{"formula": "scission of SiH3CH3* into CH3* and SiH3* on Si-terminated MoSi2 (112) in its tetragonal form, precovered with 1.8 C6H6 per nm²", "case": "slab cell with a surface area of 1.65 nm²", "xc": "optB88-vdW//rev-vdW-DF2", "remark": "the same calculation in rev-vdW-DF2 missed its lab check on clean surfaces' barriers; the clean surface was searched harder than the layer; the clean surface's cell may differ in width", "transition-state energy relative to that on the clean surface, both referenced to the gas phase [eV]": 0.25}
{"formula": "gas-phase protolysis MgCp2 + N2H4 → Mg(NH2NH)Cp + CpH", "xc": "PW6B95-D3(BJ)//ωB97X-D3(BJ)", "remark": "the same calculation in ωB97M-V missed its lab check on activation energies; the saddle lies below the separated products", "singlet TS enthalpy relative to isolated reactants (T = 298 K) [kJ mol⁻¹]": 68.5}
{"formula": "orthorhombic Hf0.5Zr0.5O2(100)/amorphous SiO2 stack", "case": "Hf atom (bonded to 6 O at 2.04 to 2.21 Å; 2.1 Å from the defect's centre; 4.0 Å into the orthorhombic Hf0.5Zr0.5O2 from the interface) at an O vacancy (charge 0; 4.5 Å into the orthorhombic Hf0.5Zr0.5O2 from the interface) in a stack", "xc": "HSE06 ΔSCF", "remark": "atoms' shifts narrowly missed their lab check; one small model of the interface; the alloy is an ordered stand-in; the frozen core made Hf's shifts 21% too large in test molecules", "Hf 4f core-level binding-energy shift relative to the mean line inside the defect-free orthorhombic Hf0.5Zr0.5O2 [eV]": -0.65}
{"formula": "beta-Si3N4", "case": "carbon replacing silicon, q = -2, with off-site relaxation of the carbon atom", "xc": "r²SCAN + T-matrix", "remark": "not checked against measurements; the defect's scattering is probably a little low; a charged defect's resonance can depend on the cell's size; this method makes the pure crystal's conductivity far too high", "lowest-lying phonon scattering resonance frequency, phase-shift derived, sharp or broad [THz]": 6.5}
{"formula": "layered hexagonal AlN co-doped with 8.33 cat% Mg and 8.33 cat% Hf, held flat", "case": "lattice-matched in plane to wurtzite (0001), biaxially strained by 0%, one SQS supercell (Al40Mg4Hf4N48)", "xc": "r²SCAN+rVV10", "remark": "not checked against measurements", "energy relative to the wurtzite film [meV per formula unit]": 322.9}
{"formula": "monoclinic ZrO2", "case": "sulfur replacing oxygen, charge +3, spin 1/2, on the O site with 3 Zr at a mean 2.09 Å, about C1 symmetry, nucleus: S with 1 O at 1.64 Å and 4 Zr at 2.52 to 3.09 Å, part of the defect and with the most spin", "xc": "r²SCAN on HSE06 geometries", "remark": "this charge is never the stable one; the isotropic part lacks core polarization", "isotropic ³³S hyperfine constant [MHz]": 120, "³³S anisotropic hf interaction constant b (A_parallel = a_iso + 2b) [MHz]": 56.3}
{"formula": "α-Al2O3", "case": "silicon–zinc complex (Si(Al)–Zn(Al)), charge +1, spin 1/2, about C1 symmetry, nucleus: O with 3 Al at 1.86 to 1.95 Å and 1 Zn at 2.07 Å, with the most spin", "xc": "HSE06", "Fermi contact hyperfine coupling a_iso of ¹⁷O [MHz]": -27.3, "anisotropic part b of the ¹⁷O hyperfine interaction (A∥ = a_iso + 2b) [MHz]": -34.0, "¹⁷O quadrupolar coupling constant CQ [MHz]": -3.40, "asymmetry of the EFG tensor": 0.72, "net unpaired spin inside the atomic Voronoi polyhedron [electrons]": 0.202, "local s-channel spin population (PAW-sphere projection) [electrons]": 0.005}
{"formula": "dissociation of adsorbed IrF6 into adsorbed IrF5 and F on O-precovered Ir(211) (7.3 O atoms per nm²)", "case": "slab cell with a surface area of 1.09 nm²", "xc": "harmonic transition-state theory on optB88-vdW//rev-vdW-DF2", "remark": "the same calculation in rev-vdW-DF2 missed its lab check on clean surfaces' barriers; the layer rearranges into a higher form than its reference, and a lower one may exist; any barrier to entering the layer is left out; may be too fast, as any rise to the separated fragments isn't counted", "log10 γ (reaction probability per gas-phase collision with the surface, no blocking by the layer, 300 °C)": 0.0}
{"formula": "H-covered Si(100)-p(2×1) with all dimers doubly occupied (one H per dimer Si)", "case": "surface Si atom (bonded to H and 2 Si, and to O of the adsorbate; level with the adsorbate-free surface's top heavy atom) beside reacted MoOCl4 (split into Cl4Mo (on H) and O (on Si)), surface concentration Γ = 0.85 nm⁻²", "xc": "HSE06 ΔSCF on r²SCAN+rVV10 geometries", "remark": "its lab check passed, but had no case like this; other products may be lower", "Si 2p3/2 BE (vs. E_vac of the adsorbate-free surface, one-point calibration to experiment) [eV]": 105.36, "Si 2p3/2 binding energy shift relative to the substrate peak [eV]": 1.44}
{"formula": "Cu", "sg": "Fm-3m, no. 225", "case": "decohesion at a (100) layer of titanium atoms substituting for copper, Ti in the uncleaved crystal, Ti areal density 3.92 nm⁻², i.e. 1 per 4 primitive 2D cells, uncharged cell, interlayer spacing 1.79 Å at the cut", "xc": "r²SCAN", "QTAIM atomic charge q(Ti) [e]": 1.34, "minimum Ti-Cu distance [Å]": 2.527, "expansion perpendicular to the sheet [Å]": 0.19}
{"formula": "ordered In0.25Al0.75P", "sg": "P-43m, no. 215", "case": "iron interstitial, alloy with an ordered atomic arrangement", "xc": "DD-RSH-CAM", "remark": "a lower state may be missing; this method missed its lab check", "highest stable charge state [e]": 2, "minimum stable charge state [e]": 0.00}
{"formula": "the gas-phase ligand exchange Sn(N(CH3)2)4 + BH3 → SnH(N(CH3)2)3 + BH2N(CH3)2", "xc": "ωB97M-V//ωB97X-D3(BJ)", "remark": "not checked against measurements", "enthalpy of reaction at 298 K [kJ mol⁻¹]": -164.7, "reaction Gibbs free energy (T = 100 °C, p = 1 bar) [kJ mol⁻¹]": -176.1, "reaction Gibbs free energy (T = 200 °C, p = 1 bar) [kJ mol⁻¹]": -179.8, "reaction Gibbs free energy (T = 300 °C, p = 1 bar) [kJ mol⁻¹]": -183.5, "reaction Gibbs free energy (T = 400 °C, p = 1 bar) [kJ mol⁻¹]": -187.3}
{"formula": "Ga vacancy near the interface of a HfO2 layer on a GaAs(110) substrate", "case": "in GaAs, 5.0 Å off interface 2, lower face (110) of GaAs against HfO2, bonded to 4 As", "xc": "HSE06", "remark": "one site in one model; a broken-symmetry spin state", "total spin magnetic moment (q = -1) [μB]": 0.00, "d_min(As–As) across the vacancy, q = -1 [Å]": 3.56, "maximum on-site spin moment from Hirshfeld partitioning, on As, charge state -1 [μB]": -0.52}
{"formula": "[Ag(C2HO4)(H2O)2] dissolved in water", "case": "distorted T-shaped, singlet, ligand bound by 1 carboxyl O, protonated at carboxyl O; ligand, in any protonation state: oxalate", "xc": "ωB97M-V/SMD//B3LYP-D4 with no outer waters", "HOMO energy [eV]": -9.723, "lowest virtual orbital energy εL (possibly a diffuse state) [eV]": 0.365, "implicit solvation energy [kJ mol⁻¹]": -115.1, "total dipole μ_tot [D]": 13.56}
{"formula": "vacancy-compensated N-doped Hf0.5Zr0.5O2 (monoclinic, P21/c) with 3.12% N on anion sites and 1.56% vacancies on O sites", "case": "film constrained in plane to the (111) net of the polar phase, biaxially strained by 0%, own lowest-energy orientation, alloy modeled by one Hf16Zr16O61N2 SQS", "xc": "r²SCAN+rVV10", "remark": "the monoclinic phase is strongly distorted", "Bader charge of Hf (average) [e]": 2.71, "Bader charge of Zr (average) [e]": 2.68, "Bader charge of O (average) [e]": -1.36, "Bader charge of N (average) [e]": -1.75}
{"formula": "Co", "sg": "P63/mmc, no. 194", "case": "He–vacancy complex, ferromagnetic, equilibrium vacancy concentration, 1 bar He, no compound formation", "xc": "r²SCAN on rescaled RPBE geometries", "remark": "not checked against measurements; this functional tends to overestimate metals' moments", "log10 of the equilibrium concentration of dissolved He in atoms per host atom at 100 °C": -61.8, "log10 of the equilibrium concentration of dissolved He in atoms per host atom at 400 °C": -36.9, "log10 of the equilibrium concentration of dissolved He in atoms per host atom at 800 °C": -25.3}
{"formula": "gaseous MoH(C6H6)(CH3)(CO)2", "xc": "ωB97X-D3(BJ)", "permanent electric dipole moment (μ) [D]": 4.96}
{"formula": "extra Ag atom in hydrogenated amorphous silicon carbide (SiC:H) with 42% H", "case": "charge: 0, configurational average over supercells", "xc": "r²SCAN", "remark": "not checked against measurements; the glass is a bond-switching model; charge or spin leaves the guest in some cells", "barrier to diffuse 10 Å from its lowest-energy site [eV]": 1.20}
{"formula": "layered hexagonal AlN co-doped with 16.7 cat% Mg and 16.7 cat% Zr, held flat", "case": "lattice-matched in plane to wurtzite (0001), biaxially strained by 0%, one SQS supercell (Al32Mg8Zr8N48)", "xc": "r²SCAN+rVV10", "average effective coordination number of N": 3.6, "mean interatomic distance from N to its bonded neighbors [Å]": 1.895}
{"formula": "non-crystalline Ga2O3", "case": "Ga atom (bonded to 4 O; 3.40 Å from the defect) at interstitial H (charge -1; as a hydroxyl; nearest metals Ga at 2.5 Å, Ga at 2.6 Å, Ga at 2.9 Å, Ga at 3.2 Å and Ga at 3.2 Å)", "xc": "LAK on r²SCAN geometries", "remark": "such values missed their lab check; a learned potential made the glass; it may ionize in a larger cell; metals trap two of the electrons", "⁷¹Ga NMR quadrupolar coupling parameter C_Q [MHz]": -17.5}
{"formula": "gaseous FeO(OH)2", "case": "name: dihydroxooxoiron", "xc": "G0W0@ωB97X-D3(BJ)//ωB97X-D3(BJ)", "remark": "not checked against measurements", "binding energy of occupied level 1 counted down from the HOMO, degenerate levels counted once [eV]": 10.7, "binding energy of occupied level 2 counted down from the HOMO, degenerate levels counted once [eV]": 11.3, "binding energy of occupied level 3 counted down from the HOMO, degenerate levels counted once [eV]": 11.6, "binding energy of occupied level 4 counted down from the HOMO, degenerate levels counted once [eV]": 11.8, "binding energy of occupied level 5 counted down from the HOMO, degenerate levels counted once [eV]": 12.3, "binding energy of occupied level 6 counted down from the HOMO, degenerate levels counted once [eV]": 12.3}
{"formula": "clean (110) surface of GaAs", "case": "F atom (bonded to C; 3.6 Å above the adsorbate-free surface's top heavy atom; one of 3 alike) of intact adsorbed hexafluoroacetylacetone (enol), surface concentration Γ = 0.74 nm⁻²", "xc": "r²SCAN+rVV10", "bond distance R(F–C) [Å]": 1.34}
{"formula": "amorphous In-Zn oxide (In:Zn = 5:1)", "case": "O atom (bonded to 3 In and 1 Zn; 3.72 Å from the defect) at an O vacancy with one H 2.8 Å away (charge -1; as H on metal; the missing O was bonded to 3 In; the metals nearest to the vacant site are In at 1.5 Å, In at 1.9 Å, In at 2.3 Å, In at 2.8 Å and In at 3.4 Å)", "xc": "LAK on r²SCAN geometries", "remark": "such values missed their lab check; a learned potential made the glass; metals trap two of the electrons, and in HSE06 such forms are almost never as stable as charge +1", "C_Q(¹⁷O) [MHz]": -2.07}
{"formula": "reaction TiCpCl3* → TiCpCl2* + Cl* on Al-terminated Al3Ti(110) precovered with 17.1 H per nm²", "case": "slab cell with a surface area of 1.4 nm²", "xc": "optB88-vdW//rev-vdW-DF2", "remark": "the same calculation in rev-vdW-DF2 missed its lab check on clean surfaces' barriers; the layer rearranges into a higher form than its reference, and a lower one may exist; the search may have missed a lower arrangement of the layer; any barrier to entering the layer is left out", "transition-state energy relative to the gas-phase reactant [eV]": -1.02}